Simulation summary

Formula, Symmetry, Theory, Remark, Energy of mixing from MgHgSi2As4 and MgZnSi2As4 in the Ama2 structure [meV/atom]
monoclinic Mg2ZnHgSi4As8, Pm, LDA, doubtful: it includes the strain energy of another functional's geometry, 1.905